We ran r²SCAN+rVV10 on glassy arsenic-tellurium-selenium (22 at.% As, 17 at.% Te and 61 at.% Se) (remark: a learned potential made the glass; this method failed its lab check; its conductivities tend to be low) and found that its Allen–Feldman κ at 100 K is 0.129 W/m-K, its Allen–Feldman κ at 150 K is 0.135 W/m-K, its Allen–Feldman κ at 200 K is 0.137 W/m-K, its Allen–Feldman κ at 250 K is 0.139 W/m-K, its Allen–Feldman κ at 400 K is 0.140 W/m-K and its Allen–Feldman κ at 500 K is 0.140 W/m-K. We ran HSE on interstitial C in amorphous La2Si2O7 (remark: this method failed its lab check; a learned potential made the glass) and found that its σ[ε(-3/-4)] over sites, level referenced to the VBM is 0.32 eV, its σ[ε(+4/+2)] over sites, level referenced to the VBM is 0.95 eV, its σ[ε(+2/0)] over sites, level referenced to the VBM is 0.52 eV, its σ[ε(+1/-1)] over sites, level referenced to the VBM is 0.41 eV, its σ[ε(0/-2)] over sites, level referenced to the VBM is 0.59 eV and its σ[ε(-1/-3)] over sites, level referenced to the VBM is 0.53 eV. When glassy B0.932N0.068:H (27 at.% H, 1.439 g/cm3) is calculated with r²SCAN+rVV10 (remark: a learned potential made the glass), the harmonic phonon specific heat at 100 K is 0.213 kJ/(kg K), the harmonic phonon specific heat at 150 K is 0.443 kJ/(kg K), the harmonic phonon specific heat at 200 K is 0.720 kJ/(kg K), the harmonic phonon specific heat at 250 K is 1.00 kJ/(kg K), the harmonic phonon specific heat at 300 K is 1.26 kJ/(kg K) and the harmonic phonon specific heat at 400 K is 1.67 kJ/(kg K). We ran r²SCAN+rVV10 on amorphous Sn65In20W15 oxide (remark: a learned potential made the glass) and found that its dielectric constant (electronic part) is 4.28 and its static dielectric constant (electronic + ionic) is 14.8. When glassy SiC1.381 (2.608 g/cm3) is calculated with r²SCAN+rVV10 (remark: a learned potential made the glass), the Cahill minimum lattice thermal conductivity at 300 K is 1.6 W/m-K, the high-temperature limit of the Cahill-Pohl minimum thermal conductivity is 2.4 W/m-K, the longitudinal acoustic velocity is 10.2 km/s and the S-wave velocity is 6.31 km/s. When amorphous Y63Sc21Zr9Hf7 oxynitride with 25% N is calculated with r²SCAN+rVV10 (remark: a learned potential made the glass), the harmonic phonon specific heat at 100 K is 0.182 kJ/(kg K), the harmonic phonon specific heat at 150 K is 0.280 kJ/(kg K), the harmonic phonon specific heat at 200 K is 0.353 kJ/(kg K), the harmonic phonon specific heat at 250 K is 0.404 kJ/(kg K), the harmonic phonon specific heat at 300 K is 0.439 kJ/(kg K) and the harmonic phonon specific heat at 400 K is 0.482 kJ/(kg K). When glassy Si15.7Al12.3Sr11.5Ti3O38N19.6 is calculated with a learned potential, the density is 3.381 g/cc, the atomic density (N) is 72.662 atoms/nm³ and the cation coordination number (average) is 4.904. We ran HSE on glassy gallium-germanium-arsenic-selenium-sulfur (15 at.% Ga, 20 at.% Ge, 16 at.% As, 28.4 at.% Se and 20.6 at.% S) (remark: a learned potential made the glass) and found that its computed band gap excluding tail states is 2.156 eV. When amorphous B46H29C15N10 at 1.851 g/cm³ is calculated with r²SCAN+rVV10 (remark: a learned potential made the glass; this method failed its lab check; its conductivities tend to be low), the Allen–Feldman κ at 600 K is 1.39 W/m-K. When amorphous As46Ge21Se33 is calculated with r²SCAN+rVV10 (remark: a learned potential made the glass), the dielectric constant (electronic part) is 9.97 and the static dielectric constant (electronic + ionic) is 12.8. We ran r²SCAN+rVV10 on glassy Si21.4Al19O36.4N23.3 (remark: a learned potential made the glass; this method failed its lab check; its conductivities tend to be low) and found that its Allen–Feldman κ at 600 K is 1.59 W/m-K. When amorphous Hf90La5Ta5 oxide is calculated with r²SCAN+rVV10 (remark: a learned potential made the glass), the harmonic phonon specific heat at 100 K is 0.117 kJ/(kg K), the harmonic phonon specific heat at 150 K is 0.173 kJ/(kg K), the harmonic phonon specific heat at 200 K is 0.216 kJ/(kg K), the harmonic phonon specific heat at 250 K is 0.249 kJ/(kg K), the harmonic phonon specific heat at 300 K is 0.273 kJ/(kg K) and the harmonic phonon specific heat at 400 K is 0.303 kJ/(kg K).